1. trigonal TaMoSe$_4$ (space group #164): DFT (PBE) (remark: doubtful: it includes the strain energy of another functional's geometry) formation enthalpy -0.7 eV per atom
2. tetragonal Ba$_2$PbSn$_3$O$_9$ (space group #123): DFT (PBE) a-axis length 4.162 angstrom, cell length c 12.48 angstrom, density ρ 7.543 g cm⁻³, ⟨d$_{NN}$⟩ 2.248 angstrom, shortest Ba–neighbor distance in the first coordination shell 2.943 angstrom, first-shell Ba bond distance (max.) 2.955 angstrom
3. monoclinic Ta$_2$AlCN$_2$ (space group #6): DFT (r2SCAN) density of states within about 0.2 eV of the Fermi energy 0.328 states/eV per atom
4. Fe2Co2PdNi3 (space group Pmm2): PW91 total magnetic moment per atom 1.4 μ_B/atom